First-principles data

Compound, Case, Functional, Remark, Binding energy (positive if bound) relative to 2 separate atoms of interstitial F 5.2 Å into the amorphous Al2O3 (Fermi level at the VBM of SnO) [eV], Binding energy (positive if bound) relative to 2 separate atoms of interstitial F 5.2 Å into the amorphous Al2O3 (Fermi level at mid-gap of SnO) [eV], Binding energy (positive if bound) relative to 2 separate atoms of interstitial F 5.2 Å into the amorphous Al2O3 (Fermi level at the CBM of SnO) [eV]
O vacancy with added 2 F near the interface of amorphous Al2O3 on SnO(001), "a-Al2O3 side of interface 1, d = 1.1 Å", r²SCAN+rVV10, one site in one model; not checked against measurements, 5.18, 5.18, 5.18